First-principles data

| formula | space group | theory | calculated smallest vertical QP gap minus fundamental QP gap (G₀W₀ without e–h interaction) [eV] |
|---|---|---|---|
| beta-Al2TiO5 | - | G0W0@r2SCAN | 0.23 |
| Rb2GeP2 | Ibam | G0W0@r2SCAN | 0.32 |
| BeAl2SiN4 | Pmn2_1 | G0W0@r2SCAN | 0.02 |
| barium tetragermanate-type BaSi4O9 | P321 | G0W0@r2SCAN | 0.00 |
| LaBN2 | P-1 | G0W0@r2SCAN | 0.22 |
| Cs2TeO3 | P321 | G0W0@r2SCAN | 0.21 |